Simulation summary

crystal; case; functional; remark; result
fluorine interstitial (F_i) in amorphous In-Ga oxide with In:Ga = 1:5; mean over 4 sites with 2 Ga around the defect's anion, Fermi level at the conduction band minimum, against ½F2; HSE06; "a learned potential made the glass; not checked against measurements"; E^f (q = -1) -3.29 eV
dissociation step *CH2CCH → *CH2C + *CH on the (0001) facet of Co; -; harmonic transition-state theory on optB88-vdW//rev-vdW-DF2; the same calculation in rev-vdW-DF2 missed its lab check on barriers; "lg(k_fwd/s⁻¹) at 200 °C 2.4; lg(k_fwd/s⁻¹) at 300 °C 4.3; lg(k_fwd/s⁻¹) at 400 °C 5.6; common logarithm of the rate constant of the back reaction in s⁻¹ per site, at 300 °C and unit coverages 6.2"
gas-phase dissociative ionization e⁻ + Zr(MeCp)2 → Zr(MeCp) + MeCp⁺ + 2 e⁻; -; ωB97M-V//ωB97X-D3(BJ); "not checked against measurements; a ground state's spin is unsure"; minimum energy thermochemically required for the reaction at 0 K 12.88 eV
interstitial H near the interface of amorphous Al2O3 on amorphous InGa3Zn2O8; 0.6 Å into the amorphous InGa3Zn2O8 from interface 1, bonded to 1 O at charge +1, bonded to 1 Zn at charge -1; r2SCAN; "one site in one model; a metastable level in HSE06; the glass itself may hold the carrier; the same calculation in HSE06 missed its lab check"; thermodynamic charge-state transition energy (0/-1) measured from the valence band top of amorphous InGa3Zn2O8 0.86 eV